## ordered In0.5Al0.5P [P-4m2], Au_{In} center
r²SCAN with HSE06 band edges results
highest stable charge state: 1 e
minimum stable charge state: -2 e

## rhombohedral bismuth telluride, Na_{Bi} center
DD-RSH-CAM results
remark: a further charge may be stable; this method missed its lab check
highest stable charge state: 0.00 e
minimum stable charge state: -2 e

## polar orthorhombic zirconium dioxide, B_{Zr} center
DD-RSH-CAM results
remark: a further charge may be stable; this method missed its lab check
highest stable charge state: 2 e

## zinc-blende CdTe [F-43m], I on Te's site
DD-RSH-CAM results
remark: this method missed its lab check
highest stable charge state: 1 e
minimum stable charge state: 0.00 e

## GaAlSb2 [P-4m2], Hf on Ga's site, an ordered alloy
r²SCAN+rVV10 with HSE06 band edges results
remark: this method missed its lab check
highest stable charge state: 1 e
minimum stable charge state: 0.00 e

## zinc orthostannate [P4122], As_{i} center
DD-RSH-CAM results
remark: a lower state may be missing; the guest may have taken a host atom's site; this method missed its lab check
highest stable charge state: 5 e

## zinc-blende ZnS [F-43m], N on S's site
hybrid DFT (HSE06) results
remark: a charge may not be stable; a lower state may be missing; a further charge may be stable; not checked against measurements
highest stable charge state: 2 e

## ordered Hf0.5Zr0.5O2 [Cmmm], Ce_{Zr} center
DD-RSH-CAM results
remark: the carriers may be the host's own; a charge may not be stable; a further charge may be stable; not checked against measurements
highest stable charge state: 1 e

## magnesium aluminate spinel, Pd_{Mg} center
hybrid DFT (HSE06) results
remark: a charge may not be stable; the carriers may be the host's own
highest stable charge state: 2 e

## α-gallium(III) oxide [R-3c], Gd_{Ga} center
DD-RSH-CAM results
remark: a further charge may be stable
highest stable charge state: 1 e

## rhombohedral LaAlO3 [R-3c], interstitial N
DD-RSH-CAM results
remark: a lower state may be missing; a further charge may be stable; this method missed its lab check
highest stable charge state: 3 e

## cobalt atom replacing molybdenum next to a missing tellurium atom in a free-standing 2H-MoTe2 monolayer
hybrid DFT (HSE06) results
remark: a charge is only barely stable
most positive stable charge state: 1 e
lowest stable charge state: -2 e

## rhombohedral BTO, Au_{Ba} center
DD-RSH-CAM results
remark: the carriers may be the host's own; a charge may not be stable; this method missed its lab check
highest stable charge state: 3 e

## GaAl3P4 [P-43m], interstitial W, an ordered alloy
DD-RSH-CAM results
remark: a lower state may be missing; a further charge may be stable; a charge may not be stable; this method missed its lab check
highest stable charge state: 3 e

## ordered In0.25Al0.75P [P-43m], F_{P} center, atomically ordered alloy
hybrid DFT (HSE06) results
remark: a further charge may be stable
highest stable charge state: 2 e
minimum stable charge state: 0.00 e

## cubic boron arsenide, Rh_{B} center
r²SCAN with HSE06 band edges results
highest stable charge state: 2 e
minimum stable charge state: -1 e